Computed values

We ran r2SCAN meta-GGA on Y2Sc2O [No. 123] and found that its median phonon energy weighted by contribution to the resistivity at 77 K is 12 meV.
When TaNi2 [No. 139] is calculated with PBEsol + spin-orbit coupling, the median phonon energy weighted by contribution to the resistivity at 77 K is 14 meV.
When Zr4BN [Imma] is calculated with r2SCAN meta-GGA, the median phonon energy weighted by contribution to the resistivity at 77 K is 18 meV.
When Y3Mg3CuZn2 [P-62m] is calculated with r2SCAN meta-GGA, the median phonon energy weighted by contribution to the resistivity at 77 K is 11 meV.
When NiCu3 [No. 65] is calculated with r2SCAN meta-GGA, the median phonon energy weighted by contribution to the resistivity at 77 K is 19 meV.
We ran r2SCAN meta-GGA on MgRuSn4 [No. 140] and found that its median phonon energy weighted by contribution to the resistivity at 77 K is 14 meV.
We ran r2SCAN meta-GGA on CaGaGe [No. 194] and found that its median phonon energy weighted by contribution to the resistivity at 77 K is 6.5 meV.
We ran PBEsol + spin-orbit coupling on PdTeI [No. 131] and found that its median phonon energy weighted by contribution to the resistivity at 77 K is 8.1 meV.
We ran r2SCAN meta-GGA on WPt2 [Immm] and found that its median phonon energy weighted by contribution to the resistivity at 77 K is 13 meV.
When A15 Nb3Bi is calculated with PBEsol + spin-orbit coupling, the median phonon energy weighted by contribution to the resistivity at 77 K is 20 meV.
We ran r2SCAN meta-GGA on D023-ZrGa3 [I4/mmm] and found that its median phonon energy weighted by contribution to the resistivity at 77 K is 15 meV.
When dizirconium silicide [No. 140] is calculated with r2SCAN meta-GGA, the median phonon energy weighted by contribution to the resistivity at 77 K is 20 meV.
We ran r2SCAN meta-GGA on η-Ti3NiAl2N and found that its median phonon energy weighted by contribution to the resistivity at 77 K is 22 meV.
We ran r2SCAN meta-GGA on Sc2GeSe [No. 166] and found that its median phonon energy weighted by contribution to the resistivity at 77 K is 21 meV.
When BaSn5 [No. 191] is calculated with PBEsol + spin-orbit coupling, the median phonon energy weighted by contribution to the resistivity at 77 K is 5.7 meV.
We ran r2SCAN meta-GGA on Pt2Sn3 [No. 194] and found that its median phonon energy weighted by contribution to the resistivity at 77 K is 7.9 meV.
We ran r2SCAN meta-GGA on Nb3Sb [Pm-3n] and found that its median phonon energy weighted by contribution to the resistivity at 77 K is 20 meV.
When BaPtIn2 [No. 63] is calculated with PBEsol + spin-orbit coupling, the median phonon energy weighted by contribution to the resistivity at 77 K is 8.5 meV.
We ran r2SCAN meta-GGA on SrMgIn3 [I-4m2] and found that its median phonon energy weighted by contribution to the resistivity at 77 K is 6.8 meV.
We ran r2SCAN meta-GGA on Ba3Ga2Al3 [No. 194] and found that its median phonon energy weighted by contribution to the resistivity at 77 K is 11 meV.
When LaHf2Ir2 [No. 139] is calculated with r2SCAN meta-GGA, the median phonon energy weighted by contribution to the resistivity at 77 K is 8.2 meV.
When TiW3 [No. 225] is calculated with r2SCAN meta-GGA, the median phonon energy weighted by contribution to the resistivity at 77 K is 18 meV.
When YNiGa [No. 62] is calculated with r2SCAN meta-GGA, the median phonon energy weighted by contribution to the resistivity at 77 K is 11 meV.
When ErNi4B [No. 191] is calculated with r2SCAN meta-GGA, the median phonon energy weighted by contribution to the resistivity at 77 K is 13 meV.